Simulation summary

At the PBE+D3(BJ) level, GaAlIn2O6 [Cm] (remark: doubtful: it includes the strain energy of another functional's geometry) shows an energy of mixing from GaAl3O6 and GaIn3O6 in the Cm structure of 51.56 meV/atom.